DFT results

- SiC [P6_3mc], B_Si at the Si core of the basal-plane 90° Shockley partial dislocation, 4H polytype, Burgers vector 1/3⟨1-100⟩, line along ⟨11-20⟩, glide plane (0001), core structure: glide set, with the single-period reconstruction, one defect per 12.3 Å of line: HSE06 on r2SCAN geometries (remark: not checked against measurements) thermodynamically stable defect charge state at the core, midgap Fermi level 0.00 e, ground-state charge of the defect in bulk material away from the dislocation, EF at the middle of the band gap -1 e, ε(+1/0) − E_VBM,bulk at the core 1.55 eV, ε(0/-1) − E_VBM,bulk at the core 1.93 eV, 0/-1 charge-state transition energy in the bulk crystal, away from the dislocation, referenced to the bulk valence band edge 0.15 eV